Calculated properties

When RbCu₂VS₄ (Ama2) (applied [100]–[010] shear of +6.75%) is calculated with DFT-PBEsol (remark: without LO-TO splitting), the top zone-centre optical mode is 484 cm-1.

When GaAlO3 (R3m) (at 2 GPa) is calculated with rev-vdW-DF2 (remark: doubtful), the lattice thermal conductivity at 300 K, averaged over x, y and z is 6.125 W/mK, the κL (⊥ c, 300 K) is 5.853 W/mK and the Tr(κL)/3 at 300 K with zero isotopic mass variance is 6.143 W/mK.

We ran DFT-HSE06 on AlVO₄ (Cmcm) and found that its calculated lowest direct band-gap energy E_dir is 4.747 eV.

We ran r²SCAN+D3(BJ) on MgSnS3 (R-3) and found that its density ρ is 3.828 g/cm³, its average nearest-neighbor distance ⟨dNN⟩ is 2.520 Å, its lattice parameter a is 6.429 Å, its c is 17.39 Å and its ⟨d⟩ from the Mg site to its 3 NNs is 2.521 Å.

We ran PET-OMAD-S (machine-learned potential) on Cu₂In₂TeS₃ (C2) and found that its K0 is 65 GPa.

When MgRh2Al (P4/mmm) is calculated with MACE-MPA-0 (machine-learned potential) (remark: without LO-TO splitting), the top zone-centre optical mode is 325 cm-1.

When Zn2STe (R3m) (+3% biaxial strain in the (10-10) plane, other dimensions held) is calculated with DFT-HSE06, the calculated bandgap is 1.03 eV. Experiment gives unstrained ZnS0.5Te0.5 (alloy) a band gap of 2.36 eV.

We ran PET-OMAD-S (machine-learned potential) on Ta₂C (P3̄1m) and found that its min. optical phonon freq. at Γ (imag. as negative) is 107.0 cm-1.